Calculated properties

InZn₂AuLa (I4̄m2)
functional: AM05
remark: doubtful: it includes the strain energy of another functional's geometry
ΔEf: -0.39 eV atom⁻¹

Nb3Ir (Pm-3n), Mg substituting for Ir, 1 in 8
functional: PET-OMAD-S (machine-learned potential)
substitutional energy: 2.60 eV

Al₃CuY₂ (Cm), (010)-oriented surface, 11.1 Å slab
functional: r2SCAN+SOC
surface energy per unit area: 1.41 J/m²

Ga₂Sc₅N₇ (C2/m), (001)-oriented surface, 13.7 Å slab
functional: HSE06
calculated smallest direct gap: 2.168 eV